According to LDA, perovskite CaTiO₃:La,Al (3 La_Ca + 3 Al_Ti per 8 f.u.) (one quasi-random cell, stress-free) (remark: not checked against measurements; the perovskite cell's tilts and polarity may come from its cation order) has an excess energy over a mechanical mixture of 0.625 perovskite CaTiO₃ and 0.375 perovskite LaAlO₃ of 65.3 meV per formula unit.